Calculated properties

barium zinc cadmium oxide (Ba2ZnCd3O6) (C2, #5) by MACE-MPA-0 (machine-learned potential) (remark: doubtful: the cell and its end members may not have kept one structure) => energy of mixing from BaZn2O3 and BaCd2O3 in the Immm structure 12.95 meV/atom